| crystal | space group | case | theory | Seebeck coefficient with 10¹⁹ holes per cm³ at 600 K by AMSET [μV/K] | peak power factor with holes at 600 K by AMSET [μW/(cm K²)] | peak power factor with holes at 600 K by AMSET along the best axis [μW/(cm K²)] | ratio of the best axis's peak power factor with holes at 600 K by AMSET to the worst axis's at that doping | peak figure of merit with holes at 600 K for an assumed lattice |
|---|---|---|---|---|---|---|---|---|
| barium tin sulfide (BaSn5S6) | Pmn21 | temperature: 600, bands: hse06, carriers: holes, doping: 19 | AMSET without the carriers' screening of phonons (r²SCAN's bands fitted to HSE06's, with spin-orbit coupling) | 477 | 3.7 | 5.9 | 3.0 | 0.21 |